Simulation summary

## fluorinated bixbyite Y2O3(111), F areal density 3.1 × 10¹⁴ cm⁻², ligand transfer F* + SiHCl(CH3)2 → Cl* + SiHF(CH3)2, which hands Cl to a top Y atom (originally bonded to 3 O and 3 F), 1.94 nm² slab cell
r²SCAN+rVV10 results
interatomic Cl-Y distance in the activated complex (bond made by the reaction): 4.50 angstrom
interatomic Si-F distance in the activated complex (bond made by the reaction): 1.91 angstrom
Si-Cl separation at the saddle point (bond broken in the reaction): 2.37 angstrom
F-Y separation at the saddle point (bond broken in the reaction): 2.44 angstrom
lower-bound estimate of the imaginary harmonic frequency at the transition state: 108 cm-1